{"compound": "non-crystalline InGaZnO4", "system": "H atom (of a hydroxyl; nearest O at 0.982 and 1.90 Å; its O has Ga at 1.90 Å (which has 4 O), In at 2.32 Å (6 O)) at interstitial H (charge -1; as a hydroxyl; nearest metals Ga at 2.4 Å, Zn at 2.6 Å, In at 2.8 Å, Ga at 3.1 Å and Zn at 3.3 Å)", "method": "HSE06 on r2SCAN geometries", "remark": "such values missed their lab check, which had only other elements; a learned potential made the glass; metals trap two of the electrons, and in HSE06 such forms are almost never as stable as charge +1; includes a lasting rearrangement of the glass", "²H C_Q [MHz]": 0.243, "asymmetry parameter η of the electric field gradient tensor": 0.10}